First-principles data

- ordered Ba₀.₂₅Sr₀.₂₅Ca₀.₅ [#99]: DFT-r2SCAN Ba 5p electron count per atom (filled states) 6.0, occupied Ba 5p band centre relative to E_F -14.63 eV